According to r²SCAN, Na_K[0] in tetragonal NbSmNaKO5 (space group P4/nmm, tetragonal) (36 atoms per supercell) has a M_tot per cell of 20 Bohr magnetons.